DFT results

layered hexagonal (held flat) GaN with Ca on 16.7% of the cation sites and Si on 16.7% of the cation sites, clamped to the wurtzite phase's (0001) plane at 0% biaxial strain, one quasi-random Ga32Ca8Si8N48 cell | r2SCAN+rVV10 | Bader charge of Ga (average) 1.65 e | Bader charge of Ca (average) 1.43 e | Bader charge of Si (average) 3.10 e | Bader charge of N (average) -1.85 e